- perovskite RbCaH3: r²SCAN shifted to the HSE06 gap static refractive index n(0) 1.68, electronic dielectric constant 2.82, 589 nm refractive index 1.72, reciprocal dispersive power 22, direct optical absorption onset E_onset at 1 μm⁻¹ 4.46 eV, calculated onset–gap separation (E_onset − E_gap) 0.00 eV
- NbPdSi in Pnma: r2SCAN average Bader volume of Nb 14.4 Å^3, average Bader volume of Pd 17.0 Å^3, average Bader volume of Si 13.8 Å^3